Calculated properties

At the DFT (r2SCAN) level, the Si–C complex (SiAl–CO) in α-Al2O3 (minimum-energy configuration at every charge state) (remark: not checked against measurements) shows a relaxation volume (charge 0) of 2.8 Å³.
At the HISS level, a C vacancy (VC) in beta-SiC (total magnetic moment 0 μB for q = +2 and 1 μB for q = +1) shows a mass-weighted displacement ΔQ between the charge states (+2/+1) of 1.68 amu^½ Å and a largest displacement of an atom between the charge states (+2/+1) of 0.13 Å.
At the r2SCAN ΔSCF on r2SCAN+rVV10 geometries level, a Cl atom (in Cl3Sn; bonded to Sn; accepting an H bond from O; one of 3 alike) of reacted SnCl4 (split into Cl3Sn (on Si) and Cl (on Si)) on Si(100)-(2×1) with every dimer capped by one OH and one H, the OH groups aligned on one side of the row (coverage = 0.85/nm2) (remark: not checked against measurements; the surface is metastable, as it has a lower form; other products may be lower) shows a core-level Cl 2p3/2 binding-energy shift (relative to Cl bonded to Sn in gaseous SnCl4) of -2.90 eV, an initial-state part of the Cl 2p3/2 shift (relative to Cl bonded to Sn in gaseous SnCl4) of -1.27 eV and a final-state (screening) part of the Cl 2p3/2 shift (relative to Cl bonded to Sn in gaseous SnCl4) of -1.63 eV.
According to HSE06 on r2SCAN geometries, an O atom (neighbours Ga at 1.87 Å (which has 4 O), In at 2.10 Å (4 O), In at 2.25 Å (6 O); 3.1 Å from the defect) at an O vacancy with one H 3.3 Å away (charge 0; as H on metal; the missing O was bonded to 2 In, 1 Ga and 1 Zn; the metals nearest to the vacant site are In at 1.9 Å, In at 2.0 Å, In at 2.6 Å, In at 2.8 Å and Ga at 3.4 Å) in amorphous InGaZnO_x (In/Ga/Zn molar ratio 2/3/1) (remark: not checked against measurements; a learned potential made the glass; this form is never the stable one in HSE06) has an isotropic ¹⁷O hyperfine coupling of -75.0 MHz, a principal ¹⁷O hyperfine value (smallest in size) of -58.0 MHz, a principal ¹⁷O hyperfine value (middle in size) of -58.0 MHz and a principal ¹⁷O hyperfine value (largest in size) of -107 MHz.
At the r2SCAN + one-dimensional multiphonon theory with HSE06 coupling level, the vacancy–Sn complex (VIn–SnIn) in bixbyite In2O3 (space group Ia-3) (at In sites with 6 O neighbors (average 2.18 Å) and 6 O neighbors (average 2.19 Å), spin moment 1 μB in the -1 charge state and 0 μB in the -2 charge state, with the -2 charge state in a metastable structure) (remark: one charge is never the lowest (negative U); such values missed their lab check badly, and real capture can be far faster) shows a direct multiphonon capture cross-section at 300 K (electron capture at charge -1) of 3.4e-17 cm².
According to DD-r2SCAN, the vacancy–S complex (VO–SO) in monoclinic HfO2 (minimum-energy configuration at every charge state) (remark: the supercell may bias an open shell's anisotropy; not checked against measurements) has a slope of the formation energy with tensile biaxial strain in the (001) plane (charge +1, Fermi level at the valence band top) of -200 meV/% and a slope of the formation energy with tensile strain under uniaxial stress along [100] (charge +1, Fermi level at the valence band top) of -11 meV/%.
At the r2SCAN+rVV10 on rescaled PBEsol geometries level, the [010]-oriented step edge on the (100) face of Pt (space group Fm-3m) (obtained from the unreconstructed stepped (701) surface with single-layer steps and 13.7 Å terraces) (remark: this method missed its lab check) shows a step formation energy per period of 222 meV and a step formation energy per length of 56.5 meV/Å.
According to rev-vdW-DF2, the reaction Rh(hfac)(CO)2* → Rh(CF3C(O)CC(CF3)O)(CO)2* + H* on Rh(111) precovered with 15.9 Zn per nm² (1.57 nm² cell, hfac: hexafluoroacetylacetonate) (remark: the barrier may be too high, as the path starts above the reactants' lowest state) has a C-H distance in the transition state (breaking bond) of 1.99 Å, a magnitude of the transition state's imaginary frequency (rigid slab) of 685 cm-1, a net Bader charge on the adsorbate in the transition state of -1.76 e and a zero-point correction to the forward barrier of -0.29 eV.
According to r2SCAN+rVV10, a gain peak (mostly the antisymmetric deformation of CH3 bonded to O) in the infrared difference spectrum (after less before, reacting groups only, field normal to the surface, 20 cm-1 line width) of the step O-H* + Si(nPr)(OMe)3 → O-Si(OMe)3* + C3H8 on (101)-oriented alpha-cristobalite SiO2 with 4.9 Q3 Si-OH surface sites per nm² (1.6 nm² surface cell) (remark: not checked against measurements; the product may have lower forms) has an infrared intensity gained (per cell, as that of one line of the same height) of 12 km/mol.
At the BEEF-vdW on rev-vdW-DF2 geometries level, an ordered monolayer of the alcohol C10H5F17O (R-OH → RO* + H*, R = 1H,1H,2H,2H-perfluorodecyl, H* on a surface anion) on bare GaN(10-10) (3.04 molecules per nm², 1 per cell) (remark: this kind of calculation missed its lab check; such changes were mostly too negative) shows a change in work function on coating (the step in the vacuum level, with no band bending) of 0.96 eV.
According to ωB97M-V//ωB97X-D3(BJ), the addition RuOF4(g) + HBr(g) → Ru(OH)BrF4(g) (remark: not checked against measurements; spin-contaminated; a far lower saddle may exist) has an activation enthalpy at 298 K (from separated reactants, singlet path) of 149.2 kJ/mol.
According to DFT (r2SCAN), scandium at the coincidence-lattice interface of copper (111) with the (0001) face of β-phase Si3N4 (solute substitution for Cu at a distance of 0.3 Å from the interface plane, one solute per 0.50 nm², 9:1 surface-cell coincidence, 0° rotation, strain on Si3N4 -0.3% and -0.3%) (remark: not checked against measurements; an idealized interface, with no sites tried inside the Si3N4) has a segregation energy from a substitutional site in bulk Cu (negative if bound) of -0.91 eV.
At the r2SCAN ΔSCF on r2SCAN+rVV10 geometries level, an O atom (bonded to Mo, and to La of the surface; one of 2 alike) of intact adsorbed MoO2Cl2 on bare (0001)-oriented slab of hexagonal La2O3 (coverage = 0.83/nm2) (remark: its lab check passed, but had no case like this; the substrate's O line converged slowly; a little less sure, as it converged slowly) shows a core-level O 1s binding-energy shift (relative to the substrate's own line) of 2.29 eV and a final-state (screening) part of the O 1s shift (relative to the substrate's own line) of 0.10 eV.
According to HSE06 ΔSCF on r2SCAN geometries, a Ga atom (neighbours O at 1.88, 1.93, 1.93 and 1.94 Å; H at 1.68 Å; nearest metal Ga at 3.05 Å; 1.68 Å from the defect) at an O vacancy holding one H (charge -1; as H on metal; the missing O was bonded to 1 In, 2 Ga and 1 Zn; nearest metals Zn at 1.9 Å, Ga at 1.9 Å, In at 2.5 Å, Ga at 2.9 Å and Ga at 3.1 Å) in InGaZnO4 in the amorphous state (remark: not checked against measurements; a learned potential made the glass; it may ionize in a larger cell; metals trap two of the electrons, and in HSE06 such forms are almost never as stable as charge +1; includes a lasting rearrangement of the glass; without the cell's charged background, about 0.2 eV higher per unit of positive charge) has a core-level Ga 2p binding-energy shift (relative to its element's mean in the defect-free film) of 0.11 eV.
According to rev-vdW-DF2//r2SCAN+rVV10, the reaction OH(surface) + HCl(g) → Cl(surface) + H2O(g) on hydroxylated monoclinic ZrO2(001), with 7.5 bridging OH per nm², after replacing 1.9 OH per nm² by Cl (1.07 nm² supercell) (remark: not checked against measurements) has a mean reaction energy (from zero up to this coverage) of 0.01 eV and a mean reaction energy (from 0.9 per nm² up to this coverage) of 0.01 eV.
According to r2SCAN+rVV10, the band of the C-C stretch of CH bonded to two C and Pt (mixed with the bend of CH bonded to two C and Pt; the 3rd highest in wavenumber of 3 such; one mode per cell) at the reacting site after the step Pt(MeCp)Me3 → C9H15Pt* + H* (Pt(MeCp)Me3 dissociates at a C-H bond of the ring's methyl) on clean Ir(111) surface (1.0 nm² surface cell) (remark: such values missed their lab check in r2SCAN+rVV10; the product may have lower forms) has a harmonic wavenumber of 981 cm-1.
At the RPBE level, diffusion of the pair of substitutional Cu and a vacancy on Ni sites along the Σ5 (310)[001] symmetric tilt grain boundary in CsCl-type NiAl (remark: not checked against measurements; a lower path may exist) shows a migration barrier (along [001]) of 1.25 eV, a migration barrier (along [1-30]) of 2.77 eV, a migration barrier in the easiest direction minus the bulk's of -1.15 eV and a migration barrier in the easiest direction minus the bulk's, plus the segregation energy of -1.62 eV.
At the HSE06 ΔSCF level, a Ga atom (bonded to 1 O at 1.87 Å and 3 N at 1.92 to 2.07 Å; 2.8 Å from the defect's centre; 1.6 Å into the GaN from the interface) at an N vacancy with added 2 H (charge 0; spin moment 1 μB; 0.3 Å into the amorphous SiO2 from the interface) in a stack of SiO2/GaN(1-100) stack (remark: atoms' shifts narrowly missed their lab check; one small model of the interface; the mean of any spin-split line; atoms move off their sites; a lower structure may be missing) shows a core-level Ga 2p binding-energy shift (relative to the mean line inside the GaN without the defect) of 0.60 eV.
At the r2SCAN+rVV10 level, the reaction 1/2 Br2(g) → Br(surface) on Br/Mo(211) with 6.2 Br atoms nm⁻² adsorbed on the originally clean surface (0.97 nm² supercell) (remark: this method missed its lab check; r2SCAN+rVV10's magnetism here may be an artefact) shows a mean reaction energy (from zero up to this coverage) of -3.08 eV and a mean reaction energy (from 4.1 per nm² up to this coverage) of -2.54 eV.
At the r2SCAN with half a core hole level, an O atom (neighbours Ga at 1.89 Å (which has 4 O), Ga at 1.93 Å (4 O), Ga at 2.07 Å (4 O); 3.15 Å from the defect) at an O vacancy (charge +2; the missing O was bonded to 2 Ga and 2 Zn; nearest metals Ga at 2.2 Å, Ga at 2.4 Å, Zn at 2.5 Å, Zn at 2.8 Å and Ga at 3.4 Å) in amorphous Ga-Zn-O with Ga:Zn = 5:1 (remark: such values missed their lab check; a learned potential made the glass) shows a shift of the onset of the O K-edge absorption (relative to the same atom without the defect) of -0.04 eV and a shift of the centroid of the O K-edge absorption (relative to the same atom without the defect) of 0.16 eV.
According to r2SCAN+rVV10//rev-vdW-DF2, the reaction Ti(N(CH3)2)2Cl2* → Ti(CH3NCH2)(N(CH3)2)Cl2* + H* on Al-terminated Al3Ti(110) precovered with 17.1 Al per nm² (1.4 nm² cell) (remark: the same calculation in rev-vdW-DF2 missed its lab check on clean surfaces' barriers) has an activation barrier from the adsorbed reactant of 1.17 eV and an energy of the transition state relative to the gas-phase reactant of 0.39 eV.
According to G0W0@ωB97X-D3(BJ)//ωB97X-D3(BJ), gaseous TaCl4(OtBu) (name: (tert-butoxo)tetrachlorotantalum) (remark: not checked against measurements) has a binding energy of occupied level 13 (counted from the highest, with levels of like energy grouped) of 13.9 eV, a binding energy of occupied level 14 (counted from the highest, with levels of like energy grouped) of 14.3 eV, a binding energy of occupied level 15 (counted from the highest, with levels of like energy grouped) of 14.4 eV, a binding energy of occupied level 16 (counted from the highest, with levels of like energy grouped) of 15.0 eV, a binding energy of occupied level 17 (counted from the highest, with levels of like energy grouped) of 16.4 eV and a binding energy of occupied level 18 (counted from the highest, with levels of like energy grouped) of 17.2 eV.
According to transition-state theory with Eckart tunneling on PBE0-D3(BJ)//ωB97X-D3(BJ), the gas-phase protolysis Ta((CH3)3CN)(N(CH3)2)3 + CH3OH → Ta((CH3)3CN)(N(CH3)2)2(CH3O) + HN(CH3)2 (remark: the same calculation in ωB97M-V missed its lab check on rates; overstated, as the saddle lies below the reactants) has a log10 of the rate constant in cm³ molecule⁻¹ s⁻¹ (100 °C, high-pressure limit) of -12.1, a log10 of the rate constant in cm³ molecule⁻¹ s⁻¹ (200 °C, high-pressure limit) of -12.7, a log10 of the rate constant in cm³ molecule⁻¹ s⁻¹ (300 °C, high-pressure limit) of -13.0 and a log10 of the rate constant in cm³ molecule⁻¹ s⁻¹ (400 °C, high-pressure limit) of -13.2.
At the PW6B95-D3(BJ)//ωB97X-D3(BJ) level, the exchange reaction TaCl5(g) + GeH4(g) → TaHCl4(g) + GeH3Cl(g) (remark: not checked against measurements) shows an activation enthalpy at 298 K (from separated reactants, singlet path) of 83.0 kJ/mol.
According to HSE06 on r2SCAN geometries, a Ga atom (bonded to 4 O; 3.66 Å from the defect) at an O vacancy (charge +2; the missing O was bonded to 3 Ga; nearest metals Ga at 2.2 Å, Ga at 2.5 Å, Ga at 2.5 Å, Ga at 3.0 Å and Ga at 3.6 Å) in Ga2O3 in the amorphous state (remark: such values missed their lab check; a learned potential made the glass; the sign means little, as η is near 1) has a quadrupole coupling C_Q of ⁷¹Ga of -16.4 MHz.
According to r2SCAN on HSE06 geometries, Rh on Ti's site in rutile TiO2 (space group P42/mnm) (charge +2, spin 3/2, about C2 symmetry, nucleus: Ti with 6 O at 1.80 to 2.19 Å, 3.07 Å from the atom with the most spin, mean of 2 alike) (remark: the ground state is unsure) has a net spin on the atom (in its Voronoi cell) of -0.004 electrons.
At the HSE06-D3(BJ)//r2SCAN+rVV10 level, the reaction N-H* + N-Ta(NH2)4* → (N)2Ta(NH2)3* + NH3 (condensation; following N-H* + TaCl5 → N-TaCl4* + HCl and then N-TaCl4* + NH3 → N-TaCl3(NH2)* + HCl and then N-TaCl3(NH2)* + NH3 → N-TaCl2(NH2)2* + HCl and then N-TaCl2(NH2)2* + NH3 → N-TaCl(NH2)3* + HCl and then N-TaCl(NH2)3* + NH3 → N-Ta(NH2)4* + HCl; the grafted Ta is bonded to one N of the surface) on AlN(10-10) surface terminated by one NH2 per top-layer Al and one H per top-layer N (0.93 nm² supercell) (remark: not checked against measurements; a surface group had already gained or lost an atom, unlike in the equation; the path ends above the lowest product, and the step's own rise may be far lower; the starting fragment isn't quite the equation's) shows an overall barrier (largest rise from any state to a later one, desorption included) of 1.17 eV.
According to harmonic transition-state theory on optB88-vdW//rev-vdW-DF2, the reaction Ru(C2H5)Cp(CO)2* → Ru(cyclo[CCHCHCHCH])(C2H5)(CO)2* + H* on Ru(10-15) precovered with 8.9 CO per nm² (supercell area of 1.69 nm²) (remark: the same calculation in rev-vdW-DF2 missed its lab check on clean surfaces' barriers; the barrier may be far too high, as the path may not begin at the reactant's lowest pose; may be too fast, as any rise to the separated fragments isn't counted) has a log10 of the forward rate constant in s⁻¹ (200 °C) of 2.1, a log10 of the forward rate constant in s⁻¹ (300 °C) of 4.0 and a log10 of the forward rate constant in s⁻¹ (400 °C) of 5.3.
According to DD-r2SCAN, the Li–Li complex (Li_i–Li_Zn) in ZnO (minimum-energy configuration at every charge state) (remark: not checked against measurements) has a relaxation volume (charge 0) of 2.1 Å³, a slope of the formation energy with tensile biaxial strain in the (001) plane (charge 0) of -20 meV/%, a slope of the formation energy with tensile strain under uniaxial stress along [100] (charge 0, minimum over orientations) of -11 meV/% and a slope of the formation energy with tensile strain under uniaxial stress along [100] (charge 0, maximum over orientations) of 6 meV/%.
According to r2SCAN+rVV10//rev-vdW-DF2, the reaction Ti(CH3)2Cp2* → Ti(cyclo[CCHCHCHCH])(CH3)2(Cp)* + H* on Si-terminated C54-TiSi2(111) precovered with 5.5 I per nm² (supercell area of 1.82 nm²) (remark: the same calculation in rev-vdW-DF2 missed its lab check on clean surfaces' barriers; the surface itself rearranges; the layer rearranges into a higher form than its reference, and a lower one may exist) has an activation barrier from the adsorbed reactant of 1.40 eV and an energy of the transition state relative to the gas-phase reactant of 0.77 eV.
According to r2SCAN molecular dynamics, one impact of a neutral 25 eV He atom on clean W(100) surface (normal incidence, impact parameters 0.90 Å to top-layer W and 1.31 Å to W at depth 1.5 Å, slab at 0 K, depth measured from the topmost host atom, positive inward) (remark: one trajectory, not a mean) has a gain in potential energy (at 0.4 fs) of 0.04 eV, a gain in potential energy (at 2.2 fs) of 0.14 eV, a gain in potential energy (at 4.1 fs) of 0.38 eV, a gain in potential energy (at 6 fs) of 1.35 eV, a gain in potential energy (at 8.1 fs) of 9.15 eV and a gain in potential energy (at 10.5 fs) of 7.36 eV.
According to r2SCAN on r2SCAN+rVV10 geometries, a C atom (in a molecule with no bond to the surface; bonded to 3 H and O) of intact adsorbed Hf(MeCp)2Me(OMe) on β-Si3N4(0001) with 6.0 NH2 and 6.0 NH per nm² (coverage 0.67 per nm²) has a Bader charge of C (ground state) of 0.58 e, a Bader charge of C (with the core hole, counting its charge) of -0.52 e and an adsorbate's gain of Bader electrons with the core hole (which overstates the charge transfer) of 0.06.